Calculations on Sn8CdNi (space group C222) with revPBE yield a theoretical VBM–CBM gap of 0.00 eV. With GW (G0W0 from PBE), we obtain for NaLi2CuO2 (space group I4mm) (+3% biaxial strain in the (001) plane) a theoretical VBM–CBM gap of 4.01 eV. Experimentally, unstrained TiO2 (rutile, P42/mnm) has a band gap of 3.0 eV (direct). Calculations on rutile (TiO2) (-1.6% uniaxial strain along [001]) with GW (G0W0 from PBE) yield a theoretical VBM–CBM gap of 3.17 eV. Calculations on ZnNiLa2S6 (space group R-3) (at 2 GPa) with GGA-PBE yield a theoretical VBM–CBM gap of 0.00 eV.